| crystal | system | theory | remark | initial-state O 1s binding-energy shift (relative to its element's mean in the defect-free film) [eV] | initial-state O 1s binding-energy shift (relative to the same atom without the defect) [eV] |
|---|---|---|---|---|---|
| low-density amorphous InGaZnO4 (5.53 g/cm³) | O atom (bonded to 2 In, 1 Ga and 1 Zn; 3.11 Å from the defect) at an O vacancy (charge +2; the missing O was bonded to 2 In and 2 Zn; nearest metals In at 2.0 Å, Zn at 2.5 Å, In at 2.6 Å, Zn at 3.1 Å and Zn at 3.3 Å) | r²SCAN | not checked against measurements; a learned potential made the glass; includes a lasting rearrangement of the glass; without the cell's charged background, about 0.2 eV higher per unit of positive charge; with the core hole its sign may differ | 0.13 | -0.32 |